First-principles data

Compound & Space group & Case & Functional & Remark & Result \\
\hline
MgCd2Hg2S5(100) surface & Imm2 & 8.2 Å thick film & HSE & - & electron affinity (EA) 4.2 eV \\
HfIr2Zn & Fm-3m & Al dopant on a Zn site (Al(Zn)), 1-in-8 replacement & rev-vdW-DF2 & doubtful: it includes the strain energy of another functional's geometry & energy of substitution -0.9 eV \\